Computed values

We ran MACE-MPA-0 (machine-learned potential) on an YRhNiB<sub>2</sub>C(100) slab [I-4m2] (5.4 Å thick film) and found that its specific surface energy is 1.91 J/m2.